Computed values

isolated slab with 6 metal-atom layers built from bulk antipolar Pbca Hf<sub>0.5</sub>Zr<sub>0.5</sub>O<sub>2</sub> in the (100) orientation, layered order with alternate Hf and Zr planes, 10.0 × 5.2 × 5.1 Å reference cell for indices, 2×1 in-plane repeat, no surface passivation; r2SCAN+rVV10 (remark: not checked against measurements); layer-averaged cation Bader charge (cation layer 1 from the surface, mean of top and bottom) 2.58 e; layer-averaged cation Bader charge (cation layer 2 from the surface, mean of top and bottom) 2.66 e; layer-averaged cation Bader charge (cation layer 3 from the surface, mean of top and bottom) 2.66 e
a free-standing (010) film of 4 cation layers cut from monoclinic (P21/c) ZrO2, bare; r2SCAN+rVV10 (remark: not checked against measurements; the film left that phase as it relaxed, and what it became depends on the search); layer-averaged cation Bader charge (cation layer 1 from the surface, mean of top and bottom) 2.62 e; layer-averaged cation Bader charge (cation layer 2 from the surface, mean of top and bottom) 2.66 e
a free-standing (011) film of 8 cation layers cut from monoclinic (P21/c) HfO2, with 3 × (O replaced by 2 F) on each face per 37 Å² cell; r2SCAN+rVV10 (remark: not checked against measurements); layer-averaged cation Bader charge (cation layer 1 from the surface, mean of top and bottom) 2.72 e; layer-averaged cation Bader charge (cation layer 2 from the surface, mean of top and bottom) 2.68 e; layer-averaged cation Bader charge (cation layer 3 from the surface, mean of top and bottom) 2.65 e; layer-averaged cation Bader charge (cation layer 4 from the surface, mean of top and bottom) 2.65 e